1. Ar at the Σ13 (431)[-111] symmetric tilt grain boundary in bcc Mo, one solute atom per 1.01 nm²: r²SCAN (remark: not checked against measurements) solute segregation energy at the as-cleaved fracture surface, no redistribution to more stable sites, relative to a substitutional site in bulk Mo (negative means attraction to the surface) -7.19 eV
2. Ru segregant at the Ta-terminated Mo(110)/WC-type TaN(0001) coincidence interface, 1.05 nm² of interface per solute atom, surface cell ratio 15:14, relative rotation 0.4°, residual TaN strain 1.4% / -0.7%: r²SCAN (remark: not checked against measurements; an idealized interface, with no sites tried inside the TaN; the host has moments that may be an artifact) solute segregation energy to the free TaN fracture surface relative to a substitutional site in bulk Mo (negative if bound) -1.04 eV
3. Ni at the coincidence interface of Mo(110) with Ru(0001), one solute atom per 1.05 nm², matched at 15:16 surface cells, rotated by 24.7°, Ru strained by 3% and 0.9%: r²SCAN (remark: not checked against measurements; an idealized interface, with no sites tried inside the Ru) surface segregation energy E_seg^surf relative to substitution in bulk Mo, solute on the Mo fracture surface (negative if bound) -0.77 eV
4. Ni-segregated Mo(110)/Ti(0001) coincidence interface, solute coverage 1 atom per 1.05 nm², 15:14 coincidence cell, 0.4° rotation, Ti strained 1.4% and -0.6%: r²SCAN (remark: not checked against measurements; an idealized interface, with no sites tried inside the Ti; the partner has distorted; may depend strongly on the coverage; the host has moments that may be an artifact) E(solute on Ti fracture surface) − E(substitutional solute in bulk Mo) -0.72 eV
5. Ni at the Mo(110)/TiN(001) coincidence interface, 0.84 nm² of interface per solute atom, surface cell ratio 12:10, relative rotation 26.2°, residual TiN strain -1.9% / -4.1%: r²SCAN (remark: not checked against measurements; an idealized interface, with no sites tried inside the TiN; the fracture surfaces are metastable) surface segregation energy E_seg^surf relative to substitution in bulk Mo, solute on the Mo fracture surface (negative if bound) -2.16 eV